{"formula": "gadolinium nickel oxide Gd2Ni2O7", "sg": "Fd-3m", "xc": "r²SCAN", "shear modulus [GPa]": 107, "Young's modulus [GPa]": 272}
{"formula": "In4Ga4(TeO6)3(AsO4)2", "sg": "R-3", "xc": "r2SCAN+rVV10", "shear modulus [GPa]": 75, "Young's modulus [GPa]": 187}
{"formula": "Zr4In2N", "sg": "I41/amd", "xc": "r²SCAN", "shear modulus [GPa]": 57, "Young's modulus [GPa]": 148}
{"formula": "Ni-In compound NiIn3", "sg": "I4/mmm", "xc": "r²SCAN", "shear modulus [GPa]": 35, "Young's modulus [GPa]": 90}